Calculated properties

Task: estimate the r2SCAN result for MgRuCuZn (space group Pmmm).
Answer: field gradient Vzz (Zn) 5.95 ×10²¹ V/m², field gradient's asymmetry (Zn) 0.53, quadrupole coupling size (Zn) 17.6 MHz and highest NQR line (Zn) 5.02 MHz

Task: estimate the r2SCAN result for MgMnSe2 (space group R-3m).
Answer: distance to the next valence band of its spin 0.00 eV

Task: estimate the r²SCAN+U result for SrNiCr2O8 (space group R-3).
Answer: effective density of valence states at 300 K 6.8e+20 per cm³, distance to the next valence band of its spin 0.03 eV and distance to the valence top of the other spin 0.39 eV

Q: What does r²SCAN+rVV10 give for HgAsP (space group P3m1)?
A: The shear modulus is 13.8 GPa, the Young's modulus is 36.0 GPa, the Poisson ratio is 0.30, the density is 6.80 g/cm³, the hydrostatic bulk modulus is 25.0 GPa and the universal anisotropy index is 15.

Task: estimate the r2SCAN result for Cu3Zn4Al (space group C2/m).
Answer: width of hyperbolic range 0.00 eV and mean interband ε2 from 800 to 2500 nm 16

Task: estimate the r²SCAN+rVV10 shifted to the HSE06 gap result for RbTlCaCl4 (space group I4mm).
Answer: onset of direct absorption at 1 per μm 5.49 eV, calculated onset above band gap 0.01 eV, onset of direct absorption at 10 per μm 5.73 eV, direct absorption at 589 nm 0.00 per μm and efficiency of an ideal solar cell 0.5 μm thick by direct absorption 0.0 %

Q: What does r2SCAN give for Y2Co3Ga (space group P63/mmc)?
A: The elastic constant (C11) is 194 GPa, the elastic constant (C12) is 75.5 GPa, the elastic constant (C13) is 58.4 GPa, the elastic constant (C33) is 150 GPa and the elastic constant (C44) is 31.1 GPa.

Task: estimate the r²SCAN+U+rVV10 result for KVCl3 (space group P63/mmc).
Answer: net magnetic moment 0.00 μB per atom